DFT results

| Crystal | Symmetry | System | Method | Remark | Result |
|---|---|---|---|---|---|
| tetragonal NaMgBiO₄ | I-4 | under an applied pressure of 20 GPa | optB88-vdW | - | lowest optical phonon at the zone centre (negative if imaginary) 59.75 cm⁻¹ |
| cubic HfPdAgGa | F-43m | - | MACE-MPA-0 (machine-learned potential) | - | volume 17.2 Å³/atom |
| orthorhombic WGeSi | F222 | - | DFT (r2SCAN) | - | volume 14.2 Å³/atom |
| monoclinic K₂CdBr₂Cl₂ | C2/m | - | MS0 | - | calculated band gap 3.95 eV |
| FeNi7 | Fm-3m | - | hybrid DFT (HSE06) | - | formation energy -0.12 eV/atom |
| cubic ZrPtRuZn | F-43m | - | TPSS | doubtful: it includes the strain energy of another functional's geometry | formation energy -0.64 eV/atom |
| orthorhombic CaZnSi | Cmcm | - | HSEsol | - | volume 20.7 Å³/atom |
| Li3AgBr4 | I-42m | - | DFT (PBEsol) | - | shear modulus (Hill average) 5.56 GPa; Young's modulus (Hill average) 15.43 GPa; elastic constant C11 27.13 GPa; elastic constant C12 20.96 GPa; elastic constant C13 20.67 GPa |
| Ba4SrAu2S7O | Cm | - | DFT (PBEsol) | - | volume 25.4 Å³/atom |
| rhombohedral Na₂InBiCl₆ | R3 | - | DFT (r2SCAN) | - | volume 29.1 Å³/atom |
| La3Y3InGa2Ge3 | C2 | +3% biaxial strain in the (001) plane | DFT (r2SCAN) | without LO-TO splitting | highest zone-center phonon frequency 175 cm-1 |
| orthorhombic Ir₆Zn₃Al₂Ga | Immm | +1.2% shear, axes [001] and [010] | SevenNet-l3i5 (machine-learned potential) | - | energy relative to the unstrained cell 0.511 meV/atom; shear stress 0.979 GPa |